First-principles data

amorphous HfLuOx (Hf:Lu = 53:47) | r²SCAN+rVV10 (remark: a learned potential made the glass; this method failed its lab check; its conductivities tend to be low) | Allen-Feldman thermal conductivity (600 K) 0.886 W/(m K)
amorphous Zn-doped In2O3 (10 cation % Zn) | r²SCAN+rVV10 (remark: a learned potential made the glass; this method failed its lab check; its conductivities tend to be low) | Allen-Feldman thermal conductivity (600 K) 0.876 W/(m K)
amorphous Zn67Ge25In8 oxide | r²SCAN+rVV10 (remark: a learned potential made the glass; this method failed its lab check; its conductivities tend to be low) | Allen-Feldman thermal conductivity (100 K) 0.437 W/(m K) | Allen-Feldman thermal conductivity (150 K) 0.550 W/(m K) | Allen-Feldman thermal conductivity (200 K) 0.622 W/(m K) | Allen-Feldman thermal conductivity (250 K) 0.670 W/(m K) | Allen-Feldman thermal conductivity (400 K) 0.744 W/(m K) | Allen-Feldman thermal conductivity (500 K) 0.766 W/(m K)
amorphous B–C–N (35 at.% B, 56 at.% C and 9 at.% N, 2.720 g/cm3) | r²SCAN+rVV10 (remark: a learned potential made the glass; this method failed its lab check; its conductivities tend to be low) | Allen-Feldman thermal conductivity (600 K) 2.86 W/(m K)
amorphous LaTiSiOx (La:Ti:Si = 53:33:14) | r²SCAN+rVV10 (remark: a learned potential made the glass; this method failed its lab check; its conductivities tend to be low) | Allen-Feldman thermal conductivity (100 K) 0.395 W/(m K) | Allen-Feldman thermal conductivity (150 K) 0.526 W/(m K) | Allen-Feldman thermal conductivity (200 K) 0.619 W/(m K) | Allen-Feldman thermal conductivity (250 K) 0.684 W/(m K) | Allen-Feldman thermal conductivity (400 K) 0.787 W/(m K) | Allen-Feldman thermal conductivity (500 K) 0.819 W/(m K)
amorphous Hf67Nb33 oxide | r²SCAN+rVV10 (remark: a learned potential made the glass; this method failed its lab check; its conductivities tend to be low) | Allen-Feldman thermal conductivity (100 K) 0.394 W/(m K) | Allen-Feldman thermal conductivity (150 K) 0.547 W/(m K) | Allen-Feldman thermal conductivity (200 K) 0.664 W/(m K) | Allen-Feldman thermal conductivity (250 K) 0.751 W/(m K) | Allen-Feldman thermal conductivity (400 K) 0.896 W/(m K) | Allen-Feldman thermal conductivity (500 K) 0.943 W/(m K)
amorphous Na2O-SiO2 (25 mol% Na2O, balance SiO2) | r²SCAN+rVV10 (remark: a learned potential made the glass; this method failed its lab check; its conductivities tend to be low) | Allen-Feldman thermal conductivity (600 K) 0.881 W/(m K)
amorphous Ge–Te–Se (43 at.% Ge, 33 at.% Te and 24 at.% Se) | r²SCAN+rVV10 (remark: a learned potential made the glass; this method failed its lab check; its conductivities tend to be low) | Allen-Feldman thermal conductivity (100 K) 0.146 W/(m K) | Allen-Feldman thermal conductivity (150 K) 0.154 W/(m K) | Allen-Feldman thermal conductivity (200 K) 0.157 W/(m K) | Allen-Feldman thermal conductivity (250 K) 0.158 W/(m K) | Allen-Feldman thermal conductivity (400 K) 0.160 W/(m K) | Allen-Feldman thermal conductivity (500 K) 0.160 W/(m K)
amorphous SnZnZrOx (Sn:Zn:Zr = 56:38:6) | r²SCAN+rVV10 (remark: a learned potential made the glass; this method failed its lab check; its conductivities tend to be low) | Allen-Feldman thermal conductivity (600 K) 0.960 W/(m K)
amorphous Al61La25Zr14 oxide | r²SCAN+rVV10 (remark: a learned potential made the glass; this method failed its lab check; its conductivities tend to be low) | Allen-Feldman thermal conductivity (600 K) 1.11 W/(m K)
amorphous BN (atomic ratio B:N = 60:40, 2.316 g/cm3) | r²SCAN+rVV10 (remark: a learned potential made the glass; this method failed its lab check; its conductivities tend to be low) | Allen-Feldman thermal conductivity (100 K) 0.422 W/(m K) | Allen-Feldman thermal conductivity (150 K) 0.741 W/(m K) | Allen-Feldman thermal conductivity (200 K) 1.04 W/(m K) | Allen-Feldman thermal conductivity (250 K) 1.31 W/(m K) | Allen-Feldman thermal conductivity (400 K) 1.85 W/(m K) | Allen-Feldman thermal conductivity (500 K) 2.06 W/(m K)
amorphous InSiMgOx (In:Si:Mg = 58:25:17) | r²SCAN+rVV10 (remark: a learned potential made the glass; this method failed its lab check; its conductivities tend to be low) | Allen-Feldman thermal conductivity (100 K) 0.385 W/(m K) | Allen-Feldman thermal conductivity (150 K) 0.512 W/(m K) | Allen-Feldman thermal conductivity (200 K) 0.599 W/(m K) | Allen-Feldman thermal conductivity (250 K) 0.659 W/(m K) | Allen-Feldman thermal conductivity (400 K) 0.754 W/(m K) | Allen-Feldman thermal conductivity (500 K) 0.783 W/(m K)